At the r2SCAN level, intermetallic Hf2CoRh (P4/mmm) shows an imaginary part of the dielectric constant due to interband transitions at 3 eV of 16 and an imaginary part of the dielectric constant due to interband transitions at 5 eV of 13.
According to r2SCAN, Zr2TeSe (P4mm) has an imaginary part of the dielectric constant due to interband transitions at 0.5 eV of 40, an imaginary part of the dielectric constant due to interband transitions at 0.75 eV of 22, an imaginary part of the dielectric constant due to interband transitions at 1 eV of 21, an imaginary part of the dielectric constant due to interband transitions at 1.25 eV of 20, an imaginary part of the dielectric constant due to interband transitions at 1.5 eV of 20 and an imaginary part of the dielectric constant due to interband transitions at 2 eV of 17.
According to r²SCAN+rVV10, intermetallic HgBi2 (I4/mmm) has an imaginary part of the dielectric constant due to interband transitions at 3 eV of 6.8 and an imaginary part of the dielectric constant due to interband transitions at 5 eV of 4.0.
At the r2SCAN level, intermetallic Ni2Cu8Au (C2/m) shows an imaginary part of the dielectric constant due to interband transitions at 3 eV of 8.7 and an imaginary part of the dielectric constant due to interband transitions at 5 eV of 6.9.
According to r2SCAN, NbMnRu2 (Fm-3m) has an imaginary part of the dielectric constant due to interband transitions at 3 eV of 31 and an imaginary part of the dielectric constant due to interband transitions at 5 eV of 12.
At the r2SCAN level, Ni2AlP (P21/c) shows an imaginary part of the dielectric constant due to interband transitions at 3 eV of 13 and an imaginary part of the dielectric constant due to interband transitions at 5 eV of 12.
At the r²SCAN+rVV10 level, TaMo3Se2S6 (Pmm2) shows an imaginary part of the dielectric constant due to interband transitions at 0.5 eV of 12, an imaginary part of the dielectric constant due to interband transitions at 0.75 eV of 5.0, an imaginary part of the dielectric constant due to interband transitions at 1 eV of 1.5, an imaginary part of the dielectric constant due to interband transitions at 1.25 eV of 0.73, an imaginary part of the dielectric constant due to interband transitions at 1.5 eV of 0.66 and an imaginary part of the dielectric constant due to interband transitions at 2 eV of 3.8.
At the r2SCAN level, intermetallic BaAu3Sn4 (P4/mmm) shows an imaginary part of the dielectric constant due to interband transitions at 0.5 eV of 62, an imaginary part of the dielectric constant due to interband transitions at 0.75 eV of 37, an imaginary part of the dielectric constant due to interband transitions at 1 eV of 32, an imaginary part of the dielectric constant due to interband transitions at 1.25 eV of 27, an imaginary part of the dielectric constant due to interband transitions at 1.5 eV of 22 and an imaginary part of the dielectric constant due to interband transitions at 2 eV of 19.
At the r2SCAN level, intermetallic SrMg4In15 (P4/mmm) shows an imaginary part of the dielectric constant due to interband transitions at 0.5 eV of 168, an imaginary part of the dielectric constant due to interband transitions at 0.75 eV of 148, an imaginary part of the dielectric constant due to interband transitions at 1 eV of 85, an imaginary part of the dielectric constant due to interband transitions at 1.25 eV of 50, an imaginary part of the dielectric constant due to interband transitions at 1.5 eV of 30 and an imaginary part of the dielectric constant due to interband transitions at 2 eV of 14.
At the r2SCAN level, intermetallic ScZn4Al (C2/m) shows an imaginary part of the dielectric constant due to interband transitions at 0.5 eV of 37, an imaginary part of the dielectric constant due to interband transitions at 0.75 eV of 30, an imaginary part of the dielectric constant due to interband transitions at 1 eV of 27, an imaginary part of the dielectric constant due to interband transitions at 1.25 eV of 32, an imaginary part of the dielectric constant due to interband transitions at 1.5 eV of 30 and an imaginary part of the dielectric constant due to interband transitions at 2 eV of 25.
At the r2SCAN level, intermetallic LaIrIn5 (P4/mmm) shows an imaginary part of the dielectric constant due to interband transitions at 0.5 eV of 44, an imaginary part of the dielectric constant due to interband transitions at 0.75 eV of 36, an imaginary part of the dielectric constant due to interband transitions at 1 eV of 29, an imaginary part of the dielectric constant due to interband transitions at 1.25 eV of 25, an imaginary part of the dielectric constant due to interband transitions at 1.5 eV of 22 and an imaginary part of the dielectric constant due to interband transitions at 2 eV of 21.
At the r2SCAN level, intermetallic Zr2MnPt (P4/mmm) shows an imaginary part of the dielectric constant due to interband transitions at 0.5 eV of 73, an imaginary part of the dielectric constant due to interband transitions at 0.75 eV of 64, an imaginary part of the dielectric constant due to interband transitions at 1 eV of 46, an imaginary part of the dielectric constant due to interband transitions at 1.25 eV of 32, an imaginary part of the dielectric constant due to interband transitions at 1.5 eV of 31 and an imaginary part of the dielectric constant due to interband transitions at 2 eV of 16.